Computed values

| compound | space group | system | method | remark | CBM depth below vacuum [eV] | observed |
|---|---|---|---|---|---|---|
| orthorhombic Sc2InN3 (010) | Pmmn | 9.1 Å thick film | r2SCAN | - | 2.57 | - |
| orthorhombic CsNa2H2F (010) | Immm | 11.5 Å thick film | r2SCAN | - | 0.47 | - |
| orthorhombic TlNiO3 (001) | Pnma | 7.8 Å thick film | HSE06 | doubtful | 6.16 | - |
| Pt3TeS2Se3 | - | sheet | HSE06 | doubtful | 3.96 | - |
| monoclinic Pb6S5Te (110) | P2/m | 7.3 Å thick film | r2SCAN | - | 3.96 | - |
| MgO | P63mc | (11-20) surface, 4.9 Å film | HISS | - | 1.93 | MgO (Fm-3m): electron affinity 0.85 eV |
| cristobalite-type GeO2 (100) | P4_12_12 | 7.5 Å thick film | r2SCAN | - | 4.39 | - |
| orthorhombic MgZnTe2 (010) | Pna2_1 | 8.9 Å thick film | HISS | - | 2.86 | - |
| orthorhombic Cd2HgTe3 (100) | Pmn2_1 | 6.9 Å thick film | PBEsol | - | 3.89 | - |
| trigonal MgYAlGe2 (11-20) | P3m1 | 4.2 Å thick film | HSE06 | - | 3.35 | - |
| In3P2As | Pmn21 | (100) surface, 6.3 Å film | HSE06 | - | 4.34 | - |
| B3 AlAs (110) | - | 12.1 Å thick film | HSE06@PBE | - | 4.04 | AlAs (F-43m): electron affinity 3.5 eV (300 K) |